First-principles data

crystal	space group	case	theory	result
Y4Co4InGa	C2	FM spin arrangement	PBEsol	N(E) within ~0.2 eV of EF 0.783 states/eV per atom; spin polarisation of the electronic states near the Fermi level 3.01 %; largest local magnetic moment (spin contribution) 0.319 μ_B
VMoWReSe8	Pmm2	-	HSE06+D3(BJ)	calculated band-gap energy 0.00 eV